When the point defect Vac_Ta× (site 3 of 4) in TiTa₄NbC₆ in P3m1 (48-atom cell, μi = μi(pure element)) is calculated with MS-B86bl (remark: doubtful: it includes the strain energy of another functional's geometry), the ΔEf is 3.90 eV.